PbGeAs2 (No. 160) was studied in rev-vdW-DF2, where its lowest zone-center optical phonon frequency (negative if imaginary) equals 33.65 cm^-1.
Within PBE+D3(BJ), Mg2PBr (No. 160) is found to have a lowest zone-center optical phonon frequency (negative if imaginary) of 55.87 cm^-1.
Within GGA-PBEsol, HgZnSe2 (No. 156) is found to have a lowest zone-center optical phonon frequency (negative if imaginary) of 27.76 cm^-1.
Within GGA-PBEsol, Pb3ZrSn2O9 (Pmm2) is found to have a lowest zone-center optical phonon frequency (negative if imaginary) of -68.72 cm^-1, an average high-frequency dielectric constant of 6.073 and a directionally averaged long-wavelength refractive index of 2.464.
CaSi2 (P4132) was studied in GGA-PBEsol, where its lowest zone-center optical phonon frequency (negative if imaginary) equals 62.15 cm^-1.
Within GGA-PBE, BaSr3F8 (Pm-3m) is found to have a lowest zone-center optical phonon frequency (negative if imaginary) of 102.9 cm^-1, an average high-frequency dielectric constant of 2.251, a directionally averaged long-wavelength refractive index of 1.500 and a double refraction (ne − no) of 0.000.
RhNiAuZn (No. 216) was studied in PET-OMat-S (machine-learned potential), where its lowest zone-center optical phonon frequency (negative if imaginary) equals 118.4 cm^-1.
Zn2GaIn3O8 (No. 166) was studied in GGA-PBEsol, where its lowest zone-center optical phonon frequency (negative if imaginary) equals 78.16 cm^-1, its average high-frequency dielectric constant equals 4.661 and its directionally averaged long-wavelength refractive index equals 2.159.
Within WC, Al3Sn (No. 223) is found to have a lowest zone-center optical phonon frequency (negative if imaginary) of -43.48 cm^-1.
CoAl2 (No. 164) (at 2 GPa) was studied in MACE-MPA-0 (machine-learned potential), where its lowest zone-center optical phonon frequency (negative if imaginary) equals 164.9 cm^-1.
Within GGA-PBE, B3AlP3Sb (Amm2) is found to have a lowest zone-center optical phonon frequency (negative if imaginary) of 69.07 cm^-1.
Within GGA-PBEsol, Li2TaSbO6 (R-3) is found to have a lowest zone-center optical phonon frequency (negative if imaginary) of -64.29 cm^-1.
hexagonal InGaO3 (P63/mmc) (at 3 GPa) was studied in GGA-PBEsol, where its lowest zone-center optical phonon frequency (negative if imaginary) equals 83.94 cm^-1, its average high-frequency dielectric constant equals 4.473 and its directionally averaged long-wavelength refractive index equals 2.115.
cubic Laves phase ZrNi2 was studied in GGA-PBE, where its lowest zone-center optical phonon frequency (negative if imaginary) equals 91.44 cm^-1.
Within PBE+D3(BJ), lead(IV) fluoride (No. 139) (on the lattice of SnF4) is found to have a lowest zone-center optical phonon frequency (negative if imaginary) of 19.40 cm^-1, an average high-frequency dielectric constant of 3.010 and a directionally averaged long-wavelength refractive index of 1.735.
Within PET-MAD-S 1.6 (machine-learned potential), SeMoO6 (No. 123) is found to have a lowest zone-center optical phonon frequency (negative if imaginary) of -267.7 cm^-1.